[PBEsol] AlInTlAgF6 in F-43m (remark: doubtful): hole mass (harmonic mean over directions) = 5.766 m_e
[r2SCAN] BiSbSiO5 in Cm: hole mass (harmonic mean over directions) = 2.944 m_e, shear modulus (Hill average) = 38.18 GPa, Young's modulus (Hill average) = 98.16 GPa, highest zone-centre vibration of the computed cell = 1044 cm⁻¹, energy of mixing from Bi2SiO5 and Sb2SiO5 in the Cmc21 structure = 4.376 meV/atom, Poisson's ratio (Hill average) = 0.285